Calculated properties

## tantalum disilicide (No. 180), V_Si–Cl complex, Cl coordinated by 5 Ta and 7 Si
r²SCAN results
ħω_min of the three Cl normal modes (frozen host): 27 meV
ħω_2 of Cl in the frozen host (ω1 ≤ ω2 ≤ ω3): 33 meV
ħω_max of the three Cl modes (fixed host): 33 meV